{"formula": "gaseous LaCl2(NMe2)", "case": "name: dichloro(dimethylamido)lanthanum", "xc": "binary-encounter-Bethe (BEB) theory on G0W0 levels//ωB97X-D3(BJ)", "remark": "not checked against measurements", "total electron ionization cross section at 10 eV [Å²]": 0.226, "total electron ionization cross section at 12 eV [Å²]": 1.28, "total electron ionization cross section at 15 eV [Å²]": 4.30, "total electron ionization cross section at 20 eV [Å²]": 9.17, "total electron ionization cross section at 30 eV [Å²]": 15.6, "total electron ionization cross section at 50 eV [Å²]": 20.7}
{"formula": "gaseous PH2(OtBu)", "case": "name: (tert-butoxy)phosphine", "xc": "binary-encounter-Bethe (BEB) theory on G0W0 levels//ωB97X-D3(BJ)", "remark": "not checked against measurements", "total electron ionization cross section at 10 eV [Å²]": 0.0629, "total electron ionization cross section at 12 eV [Å²]": 0.567, "total electron ionization cross section at 15 eV [Å²]": 2.15, "total electron ionization cross section at 20 eV [Å²]": 6.04, "total electron ionization cross section at 30 eV [Å²]": 11.8, "total electron ionization cross section at 50 eV [Å²]": 16.5}
{"formula": "gaseous MoBr2", "case": "name: molybdenum dibromide", "xc": "binary-encounter-Bethe (BEB) theory on G0W0 levels//ωB97X-D3(BJ)", "remark": "not checked against measurements", "total electron ionization cross section at 10 eV [Å²]": 0.222, "total electron ionization cross section at 12 eV [Å²]": 1.28, "total electron ionization cross section at 15 eV [Å²]": 4.07, "total electron ionization cross section at 20 eV [Å²]": 7.73, "total electron ionization cross section at 30 eV [Å²]": 11.8, "total electron ionization cross section at 50 eV [Å²]": 14.4}
{"formula": "gaseous Rh(CO)(NO)", "case": "name: carbonyl(nitrosyl)rhodium", "xc": "binary-encounter-Bethe (BEB) theory on G0W0 levels//ωB97X-D3(BJ)", "remark": "not checked against measurements", "total electron ionization cross section at 10 eV [Å²]": 0.406, "total electron ionization cross section at 12 eV [Å²]": 1.40, "total electron ionization cross section at 15 eV [Å²]": 2.74, "total electron ionization cross section at 20 eV [Å²]": 5.11, "total electron ionization cross section at 30 eV [Å²]": 8.75, "total electron ionization cross section at 50 eV [Å²]": 11.9}
{"formula": "gaseous RuH(CO)2", "case": "name: dicarbonylhydridoruthenium", "xc": "binary-encounter-Bethe (BEB) theory on G0W0 levels//ωB97X-D3(BJ)", "remark": "not checked against measurements", "total electron ionization cross section at 10 eV [Å²]": 0.575, "total electron ionization cross section at 12 eV [Å²]": 1.48, "total electron ionization cross section at 15 eV [Å²]": 2.90, "total electron ionization cross section at 20 eV [Å²]": 5.52, "total electron ionization cross section at 30 eV [Å²]": 9.36, "total electron ionization cross section at 50 eV [Å²]": 12.5}
{"formula": "gaseous NbCl2", "case": "name: niobium dichloride", "xc": "binary-encounter-Bethe (BEB) theory on G0W0 levels//ωB97X-D3(BJ)", "remark": "not checked against measurements", "total electron ionization cross section at 10 eV [Å²]": 0.331, "total electron ionization cross section at 12 eV [Å²]": 0.831, "total electron ionization cross section at 15 eV [Å²]": 2.84, "total electron ionization cross section at 20 eV [Å²]": 5.94, "total electron ionization cross section at 30 eV [Å²]": 9.57, "total electron ionization cross section at 50 eV [Å²]": 12.1}
{"formula": "gaseous Al(O)Me", "case": "name: methyloxoaluminium", "xc": "binary-encounter-Bethe (BEB) theory on G0W0 levels//ωB97X-D3(BJ)", "remark": "not checked against measurements", "total electron ionization cross section at 10 eV [Å²]": 0.0639, "total electron ionization cross section at 12 eV [Å²]": 0.620, "total electron ionization cross section at 15 eV [Å²]": 1.59, "total electron ionization cross section at 20 eV [Å²]": 3.47, "total electron ionization cross section at 30 eV [Å²]": 5.98, "total electron ionization cross section at 50 eV [Å²]": 7.95}
{"formula": "gaseous SiMe2F", "case": "name: fluorodimethylsilicon", "xc": "binary-encounter-Bethe (BEB) theory on G0W0 levels//ωB97X-D3(BJ)", "remark": "not checked against measurements", "total electron ionization cross section at 10 eV [Å²]": 0.223, "total electron ionization cross section at 12 eV [Å²]": 0.511, "total electron ionization cross section at 15 eV [Å²]": 1.22, "total electron ionization cross section at 20 eV [Å²]": 3.51, "total electron ionization cross section at 30 eV [Å²]": 6.91, "total electron ionization cross section at 50 eV [Å²]": 9.74}